We ran r2SCAN on the praseodymium zirconium antimonide Pr3ZrSb5 (#193) (remark: 4f moments left out) and found that its net spin moment is 0.00 μB/atom.
We ran r2SCAN on MoTc intermetallic (#221) and found that its net spin moment is 0.00 μB/atom.